r2SCAN with spin–orbit coupling + Boltzmann transport gives zirconium disilicide (ZrSi2) [Cmcm, No. 63] (remark: the same calculation in r2SCAN missed its lab check) an electron mean free path at 295 K, as ρλ over the phonon-limited resistivity (along a) of 15.2 nm, an electron mean free path at 295 K, as ρλ over the phonon-limited resistivity (along b) of 12.2 nm, an electron mean free path at 295 K, as ρλ over the phonon-limited resistivity (along c) of 15.1 nm, a current-weighted electron mean free path at 295 K (along a) of 16.9 nm, a current-weighted electron mean free path at 295 K (along b) of 13.0 nm and a current-weighted electron mean free path at 295 K (along c) of 16.6 nm. HSE06 (partly with r2SCAN force constants) + T-matrix and Boltzmann transport gives a Cl dopant on a C site in 3C-carborundum (q = +3, n_def = 1 × 10²⁰ cm⁻³, no scattering by free carriers) (remark: the same calculation in r2SCAN missed its lab check on dopants that give free carriers; the defect's scattering is probably a little low; may not be converged in the phonon mesh; from a small supercell, whose images affect the defect strongly) a lattice thermal conductivity at 300 K (with only the defect's force-constant change) of 304 W/(m K). LAK ΔSCF on r2SCAN geometries predicts that an In atom (with a share of the trapped electrons; neighbours O at 2.21 and 2.41 Å; nearest metal Zn at 3.42 Å; 3.1 Å from the defect) at interstitial H (charge -1; as a hydroxyl; nearest metals Ga at 2.4 Å, In at 2.5 Å, In at 2.7 Å, In at 2.9 Å and In at 3.1 Å) in amorphous InGaZnO4 (remark: not checked against measurements; a learned potential made the glass; metals trap two of the electrons, and in HSE06 such forms are almost never as stable as charge +1; includes a lasting rearrangement of the glass; without the cell's charged background, about 0.2 eV higher per unit of positive charge) has a core-level In 3d binding-energy shift (relative to its element's mean in the defect-free film) of -0.22 eV. optB88-vdW//r2SCAN+rVV10 predicts that BCl3 adsorbed on Si0.5Ge0.5(100)(2×1) at 1 ML Cl coverage (one Cl on each dimer atom) (surface cell area 1.22 nm²) (remark: not checked against measurements; one random arrangement of the alloy) has a molecular adsorption energy (negative if bound) of -0.34 eV. PBEsol on HSE06 geometries predicts that the complex formed by a H interstitial and a H interstitial in beta-trisilicon tetranitride [P63/m, No. 176] (charge -1, spin 1/2, about Cs symmetry, nucleus: Si with 4 N at 1.71 to 1.74 Å, 5.58 Å from the atom with the most spin) (remark: this charge is never the stable one; the isotropic part lacks core polarization) has an isotropic ²⁹Si hyperfine coupling a of -15.8 MHz and an axial ²⁹Si hyperfine coupling b (A∥ = a + 2b) of -0.68 MHz. HSE06 predicts that Ga on Si's site next to a vacancy of Si in diamond cubic Si [Fd-3m] (charge 0, spin 1/2, about Cs symmetry, nucleus: Ga with 3 Si at 2.37 to 2.38 Å, part of the defect, 4.06 Å from the atom with the most spin) (remark: rough, as it's sensitive to the k-mesh; the isotropic part lacks core polarization) has a principal ⁶⁹Ga hyperfine value (smallest in size) of 0.31 MHz, a principal ⁶⁹Ga hyperfine value (middle in size) of -6.93 MHz and a principal ⁶⁹Ga hyperfine value (largest in size) of -10.9 MHz. r²SCAN predicts that Mo on In's site in bixbyite In2O3 [Ia-3] (charge +3, on the In site with 6 O at 2.13 to 2.23 Å, atom: In with 6 O at 2.13 to 2.42 Å, 3.5 Å from the defect) has a Bader charge of In (ground state) of 1.93 e and a change in the Bader charge of In (from the perfect crystal) of -0.01 e. r2SCAN+rVV10 predicts that a neutral Zn atom on Ga's site in H/GaN(0001) (H adatoms at 0.75 per surface atom, 1.05 nm² cell) (remark: the polar slab has an unscreened field) has a mean length of the Zn atom's bonds to the host (in the top atomic layer (a covered site)) of 1.97 Å, a mean length of the Zn atom's bonds to the host (in the top atomic layer (a threefold site)) of 1.94 Å, a mean length of the Zn atom's bonds to the host (in the third atomic layer) of 2.02 Å and a mean length of the Zn atom's bonds to the host (in the fifth atomic layer) of 2.02 Å. transition-state theory on r2SCAN+rVV10 predicts that aniline adsorbed on NiSi(010) without adsorbates, in the Pnma convention that takes b as the shortest axis (1.13 nm² periodic slab, gas held at 10 Pa) (remark: not checked against measurements; the slab has a lower form) has a log10 of the equilibrium fractional coverage by the intact molecule, ignoring reactions (250 °C) of 0.0. r2SCAN+rVV10 predicts that the reaction O-[C2H6ClSi]* + MoCl5 → O-MoCl4* + [C2H6ClSi]Cl at a full inhibitor layer of dichlorodimethylsilane (bound by SiMe2Cl2 + H* → SiC2H6Cl* + HCl; 2.8 per nm²) on amorphous SiO2 with 4.1 OH per nm² (1.45 nm² cell) (remark: an unconfirmed saddle; one patch of a glass that a learned potential made; the slab has a lower form) has a reacting Si-Cl distance at the transition state of 2.27 Å, a reacting Mo-O distance at the transition state of 2.87 Å, a reacting Si-O distance at the transition state of 1.83 Å and a reacting Mo-Cl distance at the transition state of 2.44 Å. HSE06 on r2SCAN geometries predicts that a Ga atom (bonded to 5 O; 3.56 Å from the defect) at interstitial H (charge +1; as a hydroxyl; nearest metals Zn at 2.5 Å, In at 2.6 Å, In at 2.7 Å, In at 2.9 Å and In at 3.2 Å) in amorphous In-Ga-Zn oxide (In:Ga:Zn = 2:1:1) (remark: such values missed their lab check; a learned potential made the glass) has a quadrupole coupling C_Q of ⁷¹Ga of 13.5 MHz. PBEsol on r2SCAN geometries gives a Si interstitial in Ti2CN [I41/amd, No. 141] (chemically ordered alloy) (remark: not checked against measurements) a solution energy (against bulk Si) of 6.77 eV. PBEsol on HSE06 geometries gives a Hf vacancy in monoclinic hafnium(IV) oxide [P21/c, No. 14] (charge -1, spin 1/2, about C1 symmetry, nucleus: Hf with 7 O at 2.05 to 2.24 Å, 5.77 Å from the atom with the most spin) (remark: the state is in doubt; the isotropic part lacks core polarization) an isotropic ¹⁷⁷Hf hyperfine coupling a of 1.79 MHz and an axial ¹⁷⁷Hf hyperfine coupling b (A∥ = a + 2b) of 0.14 MHz. r2SCAN on r2SCAN+rVV10 geometries predicts that a surface Al atom (bonded to 5 O, and to N of the adsorbate; 1.8 Å below the adsorbate-free surface's top heavy atom) beside intact adsorbed Mo(NMe2)4 on a-Al2O3 (7.2 OH/nm²) (coverage 0.90 × 10¹⁴ cm⁻²) (remark: one small patch, and a learned potential made the glass; the surface is metastable, as it has a lower form; at best metastable, as a reacted form is lower) has a Bader charge of Al (ground state) of 2.50 e and a Bader charge of Al (with the core hole, counting its charge) of 2.90 e. scalar-relativistic r2SCAN predicts that an isolated pair of neutral Zn and Cd atoms (lowest electronic state found, spin-unrestricted) has a net number of unpaired spins (0.8 Å apart) of 2, a net number of unpaired spins (0.9 Å apart) of 2, a net number of unpaired spins (1 Å apart) of 2, a net number of unpaired spins (1.1 Å apart) of 2, a net number of unpaired spins (1.2 Å apart) of 2 and a net number of unpaired spins (1.3 Å apart) of 2. B2GP-PLYP-D3(BJ)//ωB97X-D3(BJ) gives the electron-induced dipolar dissociation of gaseous C2F5I into F⁻ and CF2ICF2⁺ (parent molecule: pentafluoroiodoethane) (remark: not checked against measurements) a thermochemical threshold energy at 0 K of 10.29 eV. transition-state theory on r2SCAN+rVV10 gives the reaction Ti-O + HF → Ti-F + H-O of one molecule with one Ti-O bond in amorphous-phase TiO2 (one bond selected for low E_TS, r = 1.78 Å, CN(attacked Ti) = 5 O, CN(leaving O) = 2 Ti, θ(Ti–O–Ti) = 131°) (remark: not checked against measurements; a learned potential made the glass; other bonds change too; the search is unsure in glasses with a metal; includes the molecule's move from another atom, where it may react more easily; the attacked bond doesn't fully break; no tunnelling or back reaction) a log10 of the rate constant in s⁻¹ (once the molecule is beside the bond, 400 °C) of 12.2 and a log10 of the rate constant in s⁻¹ (once the molecule is beside the bond, 900 °C) of 12.4. RPBE + transition-state theory with r2SCAN vibrations predicts that an adsorbed Ca atom on the Ca termination of C15 Al2Ca(100) (most stable bulk-truncated termination) (remark: the same calculation in r2SCAN missed its lab check on pure metals' adatoms; this ideal face wouldn't be stable in equilibrium) has a log10 of the defect's own diffusion coefficient in cm²/s at 300 °C (along the slower of two perpendicular surface axes) of -7.5, a log10 of the surface mass-transport diffusivity δD in cm³/s at 100 °C (along the slower of two perpendicular surface axes, stoichiometric crystal) of -24.8, a log10 of the surface mass-transport diffusivity δD in cm³/s at 300 °C (along the slower of two perpendicular surface axes, stoichiometric crystal) of -19.4 and a log10 of the surface mass-transport diffusivity δD in cm³/s at 400 °C (along the slower of two perpendicular surface axes, stoichiometric crystal) of -17.9. r2SCAN+rVV10 gives wurtzite GaN alloyed with Ca and Si at 16.7% and 16.7% of the cation sites, respectively (fully relaxed, single Ga32Ca8Si8N48 SQS) an effective coordination number of Ga of 3.8, a mean bond length of Ga of 1.945 Å, an effective coordination number of Ca of 4.0, a mean bond length of Ca of 2.258 Å, an effective coordination number of Si of 3.8 and a mean bond length of Si of 1.774 Å. r2SCAN+rVV10//rev-vdW-DF2 gives Al(CH3) adsorbed on Rh(211) (supercell area of 1.07 nm²) (remark: not checked against measurements; the slab's lower magnetic state isn't used) a mean formation energy per adsorbate (0.9 per nm², against Al(s), CH4(g) and H2(g)) of -2.14 eV, a mean formation energy per adsorbate (3.7 per nm², against Al(s), CH4(g) and H2(g)) of -2.12 eV, a mean formation energy per adsorbate (5.6 per nm², against Al(s), CH4(g) and H2(g)) of -1.87 eV, a mean formation energy per adsorbate (7.5 per nm², against Al(s), CH4(g) and H2(g)) of -1.74 eV, a mean formation energy per adsorbate (8.4 per nm², against Al(s), CH4(g) and H2(g)) of -1.66 eV and a mean formation energy per adsorbate (9.4 per nm², against Al(s), CH4(g) and H2(g)) of -1.58 eV. r²SCAN gives an O atom (bonded to 2 In and 1 Ga; 3.96 Å from the defect) at an O vacancy holding one H (charge -1; as H on metal; the missing O was bonded to 2 In and 1 Ga; nearest metals Ga at 1.6 Å, In at 1.9 Å, In at 2.3 Å, In at 3.2 Å and Zn at 3.3 Å) in non-crystalline In–Ga–Zn oxide with [In]:[Ga]:[Zn] = 1:2:1 (remark: not checked against measurements; a learned potential made the glass; metals trap two of the electrons, and in HSE06 such forms are almost never as stable as charge +1; without the cell's charged background, about 0.2 eV higher per unit of positive charge; with the core hole its sign may differ) an initial-state O 1s binding-energy shift (relative to its element's mean in the defect-free film) of -0.52 eV and an initial-state O 1s binding-energy shift (relative to the same atom without the defect) of 0.14 eV. r2SCAN+rVV10//rev-vdW-DF2 predicts that SiF adlayer on the Ru/Si-terminated RuSi(110) surface (CsCl structure) (supercell area of 0.97 nm²) (remark: not checked against measurements) has a mean formation energy per adsorbate (1.0 per nm², against HF(g), SiH4(g) and H2(g)) of -1.87 eV, a mean formation energy per adsorbate (4.1 per nm², against HF(g), SiH4(g) and H2(g)) of -1.85 eV and a mean formation energy per adsorbate (8.2 per nm², against HF(g), SiH4(g) and H2(g)) of -1.77 eV. rev-vdW-DF2 gives the reaction MoCp(CO)2(NO)* → MoCp(CO)(NO)* + CO* on Mo(110) precovered with 11.4 O per nm² (supercell area of 1.75 nm²) (remark: this method puts whole depositions too far uphill; the layer rearranges into a higher form than its reference, and a lower one may exist; the layer has a lower arrangement that the search missed) a reaction energy (each species adsorbed separately) of -0.79 eV. DD-RSH-CAM gives interstitial Mg in C [Fd-3m] (remark: the carriers may be the host's own; a lower state may be missing; a further charge may be stable; this method missed its lab check) a highest stable charge of 2 e and a lowest stable charge of 0.00 e.